Simulation summary

| compound | space group | method | volume [Å³/atom] |
|---|---|---|---|
| MnFe3 | No. 221 | MACE-MPA-0 (machine-learned potential) | 11.0 |